Calculated properties

Task: estimate the r2SCAN meta-GGA result for Sr2PtGa3 intermetallic [Fmmm].
Answer: unscreened Drude plasma frequency ħω_p 3.96 eV, lowest of the three principal unscreened plasma energies 1.87 eV, lowest bulk plasmon energy 3.02 eV, width of the transparency window above the plasmon 0.00 eV, quasi-static Q_LSPR (−ε_1/ε_2) at 633 nm 1.3 and fraction of incident sunlight absorbed by an opaque specimen 38 %